Computed values

hcp Ru (112̄2)[11̄00] symmetric tilt grain boundary containing Mn, replacing Ru at the most compressed boundary site, coverage of one solute atom per 0.95 nm² | r2SCAN (remark: this method missed its lab check) | segregation energy from a substitutional site in bulk Ru (negative if bound) -0.07 eV